Computed values

According to r2SCAN, Rh5Ge2Si [Pbam] has a N(EF) of 0.58 per eV per atom.

According to r2SCAN, Ba4Cu3SnO9 [Pm-3n] has a formation energy of -2.01 eV atom⁻¹.